{"compound": "diamond-cubic germanium", "space_group": "Fd-3m, no. 227", "system": "Al–Sb complex (Al_Ge–Sb_Ge), at the measured lattice, charge 0, atom: Al with 3 Ge at 2.43 Å and 1 Sb at 2.63 Å, part of the defect", "method": "r2SCAN", "ground-state partial charge on aluminum from Bader analysis [e]": 1.83}
{"compound": "Ta(CH3)2(NH) adsorbed on N-terminated ε-TaN(10-11)", "method": "optB88-vdW//rev-vdW-DF2", "remark": "the same calculation in rev-vdW-DF2 missed its lab check", "formation energy relative to Ta(s), CH4(g), NH3(g) and H2(g) [eV]": -1.90}
{"compound": "reaction Ni(EtCp)2* → Ni(cyclo[C(CHCH3)CHCHCHCH])(EtCp)* + H* on Ni/Si-terminated NiSi(111) precovered with 5.2 Cl per nm²", "system": "1.54 nm² surface supercell", "method": "harmonic transition-state theory on r2SCAN+rVV10//rev-vdW-DF2", "remark": "the same calculation in rev-vdW-DF2 missed its lab check on clean surfaces' barriers; the layer rearranges into a higher form than its reference, and a lower one may exist; the search may have missed a lower arrangement of the layer; may be too fast, as any rise to the separated fragments isn't counted", "lg(k_fwd/s⁻¹) at 200 °C": 5.4, "lg(k_fwd/s⁻¹) at 300 °C": 6.8, "lg(k_fwd/s⁻¹) at 400 °C": 7.8}
{"compound": "CuInP2S6-type monolayer of CuSbP2Se6", "system": "dipole-up state, relaxation started from a polar geometry", "method": "r2SCAN", "remark": "not checked against measurements", "lattice constant [angstrom]": 6.560, "thickness between the outermost atomic planes [angstrom]": 3.58, "out-of-plane polarization P_2D (positive upward) [pC/m]": 2, "ΔV (vacuum above minus vacuum below) [V]": 0.226}
{"compound": "single-silanol-terminated (101) surface of α-cristobalite SiO2 with a hydroxyl density of 4.9 nm⁻²", "system": "etch step (*NH)SiF2(CH3) + HF(g) + NH3(g) → *NH2 + NH3(g) + SiF3(CH3)(g) (HF breaking the last Si-N back bond, with NH3 as the proton's relay), 1.63 nm² supercell", "method": "HSE06-D3(BJ)//r2SCAN+rVV10", "remark": "not checked against measurements", "reaction energy from separated reactants to separated products [eV]": -0.37, "ΔE_r for the most favorable site identified (isolated reactants → isolated products) [eV]": -0.54, "energy of the adsorbed products relative to the separated reactants [eV]": -1.19}
{"compound": "amorphous InGaZn4O7 with an amorphous Al2O3 overlayer", "system": "Zn on Al's site (charge -1; 0.2 Å into the amorphous InGaZn4O7 from the interface; nearest its centre are Zn at 0.0 Å, O at 1.9 Å and O at 1.9 Å) in a stack", "method": "PBEsol on HSE06 geometries", "remark": "atoms' shifts narrowly missed their lab check; one small model of the interface", "defect-induced Al 2p BE shift without final-state effects (one atom 2.9 Å from the defect center, higher signed value of the 2 site types there) [eV]": -0.39, "defect-induced initial-state O 1s core-level shift for one atom 3.1 Å from the defect center [eV]": -0.40, "defect-induced initial-state Al 2p core-level shift for one atom 3.2 Å from the defect center [eV]": -0.59, "defect-induced chemical shift of the zinc 2p binding energy (initial state, one atom, lower-valued of 2 environments at 3.2 Å from the defect centre) [eV]": -0.35, "defect-induced Zn 2p BE shift without final-state effects (one atom 3.2 Å from the defect center, higher signed value of the 2 site types there) [eV]": -0.22, "defect-induced initial-state Zn 2p core-level shift for one atom 3.3 Å from the defect center [eV]": -0.37}
{"compound": "orthorhombic Pmc2₁ MgZnO2 with Nb at 2.6×10²¹ cm⁻³ on 12.5% of Zn sites", "system": "ordered alloy, periodic neutral dopants, undoped r2SCAN lattice parameters, site sym. m, w/o SOC", "method": "TASK on r2SCAN geometries", "remark": "not checked against measurements; the host is distorted throughout the cell; another form is close in energy, and other methods may prefer it", "centroid of the minority-spin Nb d resonance in the conduction band, measured from the valence band maximum [eV]": 6.01, "minority-spin Nb d resonant band minimum in the conduction band relative to the VBM [eV]": 5.15, "minority-spin Nb d CB-resonance top, E − E_VBM [eV]": 6.68, "occupancy of the minority-spin Nb d resonance in the conduction band [%]": 0.0, "share on Nb of the minority-spin Nb d level in the conduction band [%]": 67}
{"compound": "N at the Σ17 symmetric tilt GB in fcc Cu with boundary plane (410) and tilt axis [001]", "system": "interstitial solute, 3.79×10¹⁴ atoms/cm²", "method": "r2SCAN", "nearest-neighbor N-Cu distance (shortest) [angstrom]": 1.87, "Bader charge of the N solute [e]": -1.26, "solute-induced expansion normal to the boundary (relative to the clean boundary) [angstrom]": 0.20}
{"compound": "amorphous In-Ga-Zn-O (In:Ga:Zn = 3:1:1)", "system": "In atom (neighbours O at 2.03, 2.24, 2.28, 2.33 and 2.33 Å; H at 1.86 Å; nearest metal Ga at 3.15 Å; 1.86 Å from the defect) at interstitial H (charge -1; as H on metal; nearest metals In at 1.9 Å, In at 1.9 Å, Ga at 3.2 Å, Ga at 3.3 Å and Ga at 3.3 Å)", "method": "HSE06 on r2SCAN geometries", "remark": "such values missed their lab check, which had only other elements; a learned potential made the glass; usually not the lowest form at this charge", "quadrupole coupling constant C_Q of ¹¹⁵In [MHz]": -260, "electric-field-gradient (EFG) asymmetry η": 0.77}
{"compound": "reaction Rh(acac)(cod)* → Rh(cod)* + acac* on Rh(211) precovered with 11.2 H per nm²", "system": "1.78 nm² cell, acac: acetylacetonate, cod: 1,5-cyclooctadiene", "method": "RPBE//rev-vdW-DF2", "remark": "any barrier to entering the layer is left out; only an estimate, as no saddle converged; the top lies below the separated reactants or products", "transition-state energy relative to the gas-phase reactant [eV]": 0.89}
{"compound": "anatase TiO2", "space_group": "I41/amd", "system": "Cr on Ti's site, net spin 1 μB at charge +1 and 2 μB at charge 0", "method": "HSE06", "remark": "the host also self-traps holes; such barriers missed their lab check, and real ones can be far lower", "classical activation energy for hole capture at charge 0, from the CC diagram [eV]": 0.02, "Marcus activation energy for hole capture by the defect in charge state 0 [eV]": 0.00}
{"compound": "amorphous In-Ga-Zn-O (In:Ga:Zn = 1:1:4)", "system": "O atom (bonded to 1 In and 3 Zn; to 2 In and 2 Zn without the defect; 2.72 Å from the defect) at an O vacancy (charge +2; the missing O was bonded to 4 Zn; nearest metals Zn at 1.9 Å, Zn at 2.0 Å, Zn at 2.2 Å, Zn at 2.5 Å and Zn at 3.4 Å)", "method": "r2SCAN", "remark": "not checked against measurements; a learned potential made the glass; includes a lasting rearrangement of the glass; without the cell's charged background, about 0.2 eV higher per unit of positive charge; with the core hole its sign may differ", "O 1s binding energy shift without final-state effects, relative to the O average in the defect-free film [eV]": 0.56, "ΔE_B(O 1s, initial state) with respect to the same site in the defect-free cell [eV]": 0.29}
{"compound": "polar Pca2₁ phase of Hf0.75Zr0.25O2 with 3.12 cat.% Ge", "system": "fully relaxed, single Hf23Zr8GeO64 SQS", "method": "r2SCAN+rVV10", "V per cation [Å^3]": 33.27, "mean displacement of the anions along the polar axis from the cubic fluorite positions [angstrom]": 0.267}
{"compound": "one F atom on free-standing monolayer h-BN with a single B vacancy whose 3 rim atoms are replaced by O", "method": "HSE06-D3(BJ) on r2SCAN+rVV10 geometries", "remark": "barely checked against measurements", "E(host) + E(free atom) − E(host + atom) at the lowest-energy site [eV]": 1.23, "ΔE relative to ½ F2, deepest site [eV]": -0.47, "energy of the deepest site relative to adsorption on the pristine sheet [eV]": -0.14}
{"compound": "Rh segregated at the Σ5 (310)[001] symmetric tilt grain boundary in bcc Mo", "system": "solute concentration at the boundary of 1 atom/0.78 nm²", "method": "r2SCAN", "remark": "not checked against measurements", "surface binding energy of the solute relative to a substitutional site in bulk Mo, negative for binding, for the site inherited from the cleaved boundary [eV]": -1.47}
{"compound": "bare α-Al2O3(0001)", "system": "reaction Ta(NMe2)5 → Ta(NMe2)4* + NMe2* (dissociative adsorption), 1.37 nm² cell", "method": "r2SCAN+rVV10", "newly formed Ta–O bond distance in the final state [angstrom]": 1.99, "newly formed N–Al bond distance in the final state [angstrom]": 1.83}